Calculated properties

| formula | case | method | mean separation of the defect's silicon atom from 3 neighbouring silicon atoms [angstrom] |
|---|---|---|---|
| 4H-SiC | antisite Si on the C sublattice complexed with substitutional vanadium on the Si site, 4H polytype, charge -1, C3v symmetry | HSE06 at r2SCAN's lattice | 2.174 |